Simulation summary

Crystal & System & Theory & Remark & Result \\
\hline
clean GaAs (110) facet & neutral O atom on As's site, 1.35 nm² supercell & r2SCAN+rVV10 & this method missed its lab check; includes a rearrangement of the surface; the dopant has lost some of that site's bonds & segregation energy from the sixth atomic layer to the second atomic layer, negative if favourable -0.54 eV \\
the reaction Al(CH3CH(CH2)CH3)2(iPr-amd)* → Al(CH3CH(CH2)CH3)(iPr-amd)* + CH3CH(CH2)CH3* on Al-terminated Ni2Al3(10-11) & iPr-amd: N,N'-diisopropylacetamidinate & rev-vdW-DF2 & this method missed its lab check & barrier height from the adsorbed reactant to the transition state 0.64 eV; E_TS − E(gas-phase reactant) -1.00 eV \\
the aqueous cleavage of the Zr-N bond of ZrF3-NHZr(OH)3 (a cluster model of the oxidised surface of a nitride of Zr) by OH⁻ & 3 further explicit waters, etchant at 1 mol/L, hydrolysis & r2SCAN-D4/SMD//B3LYP-D4 & this method missed its lab check; the change with temperature is unreliable; the metal has fewer neighbors than in many solids, so may react far more easily than its film; the metal may hold too few waters; ωB97M-V's barriers on metals are below measured ones; forms with a further bridge, which can be much lower, were left out & decadic logarithm of the Eyring–Polanyi rate per bond in s⁻¹ at 80 °C with etchant at 1 mol dm⁻³ 1.9 \\
α-Al2O3(0001) slab with a fluorinated surface holding 10.2 F per nm² & reaction Al* + F* + HBr(g) → AlBr* + HF(g) at a top Al atom (originally bonded to 3 F and 3 O), on a reconstructed surface, cell area 1.37 nm² & rev-vdW-DF2//r2SCAN+rVV10 & not checked against measurements; the surface has many rebuilt forms, and lower ones may exist & energy change on ligand uptake -0.02 eV \\